DFT results

compound & system & method & remark & Ev vs. top-surface vacuum level [eV] & conduction band minimum relative to the top vacuum level [eV] \\
\hline
Ga2S3 analogue of monolayer α-In2Se3 & relaxed from a polar start, fourfold metal below and sixfold above & DFT-LDA & not checked against measurements & -6.926 & -5.239 \\